[M08-HX] tetragonal Sr3Sc2O5S [P4/mmm], under biaxial strain of +2.25% in the (001) plane: theoretical bandgap = 6.7 eV
[HSE12s] orthorhombic Cu2CdSnS2Te2 [Fmm2], at 0.5 GPa: theoretical bandgap = 0.6 eV
[HSE06+D3(BJ)] monoclinic ScSeF [C2/m]: theoretical bandgap = 2.6 eV
[HSEsol] orthorhombic La2NiSn3 [Pmm2]: theoretical bandgap = 0.0 eV